[PBEsol] ordered Zn₀.₆Hg₀.₄S₀.₈Te₀.₂ (Imm2, orthorhombic), +1.6% biaxial strain in the (001) plane, other dimensions held: DOS within ~0.2 eV of EF = 0.041 states/eV per atom, elastic strain energy = 4.589 meV atom⁻¹, direction-averaged in-plane stress σip (positive for tension) = 2.065 GPa
[RPA@r2SCAN] NbReSTe3 (P3m1): E_f = -0.28 eV/atom
[r2SCAN] FeMnK₂C₆N₆ (Fm3̄m, cubic): magnetic moment per atom = 0.31 Bohr magnetons per atom
[SevenNet-l3i5 (machine-learned potential)] GaYN₂ (P3̄m1, trigonal): cell volume per atom = 12.3 Å3/atom
[r2SCAN] PtIrRuMo₃ (Amm2, orthorhombic), at 4 GPa: cell length a = 8.912 angstrom, b = 2.748 angstrom, c-axis lattice parameter = 14.39 angstrom, density = 14.63 g/cm³, mean nearest-neighbour (NN) spacing = 2.716 angstrom, shortest Pt–neighbor distance in the first coordination shell = 2.739 angstrom
[PBEsol] PbO2 (Pnma), +2% uniaxial strain along [010] (remark: doubtful: the average over energy may be far from the value at the Fermi level itself, and can even change the other way): DOS within ~0.4 eV of EF = 0.567 states/eV per atom
[r2SCAN+D3(BJ)] ordered In₀.₇₅Al₀.₂₅P₀.₇₅As₀.₂₅ (Cm, monoclinic), +2.4% biaxial strain in the (010) plane: calculated band-gap energy = 0.98 eV
[LDA] Co2C (Pnnm), -1.6% uniaxial strain along [001]: DOS within ~0.2 eV of EF = 0.959 states/eV per atom
[AM05] V₂C (P3̄m1, trigonal), on the lattice of Ta2C: calculated band-gap energy = 0.00 eV; vs observed: unstrained VC0.5 (alloy, orthorhombic, Pbcn): band gap = 0 eV (a metal, no gap)
[SOGGA] SrGeH₆ (R3̄m, rhombohedral) (remark: doubtful: the gap is so narrow that the bands may be inverted): CBM effective mass = 0.26 m0
[GFN1-xTB (tight binding)] Ga₆NP₃As₂ (Pm, monoclinic): wavenumber of the lowest-lying optical phonon at the Brillouin zone centre (negative if imaginary) = 52.06 cm⁻¹
[PBEsol] Fe₂RuSr₃O₉ (P3̄m1, trigonal): cell volume per atom = 11.4 Å3/atom
[HSE06+D3] Sc₃SbSe₂Te₄ (Pm, monoclinic): calculated band-gap energy = 1.26 eV
[PBEsol+SOC] Co4AlB (I422), spins parallel: DOS within ~0.4 eV of EF = 1.157 states/eV per atom, largest single-site spin moment (m_max) = 0.964 μB, magnitude of the largest atomic orbital magnetic moment = 0.040 μB
[PBEsol+SOC] Pd₆MnNb (P4/mmm, tetragonal): calculated band-gap energy = 0.00 eV
[PBEsol] ZnO (F-43m), +1.12% shear strain between [110] and [001]: calculated direct band gap = 0.579 eV; vs observed: unstrained ZnO (zinc blende, F-43m): band gap = 3.27 eV